crystal & space group & system & theory & substitution energy [eV] \\
\hline
orthorhombic ZnSiN2 & Pna21 & Ni substituting for Zn, 1 in 8 & HSE06 & 0.6 \\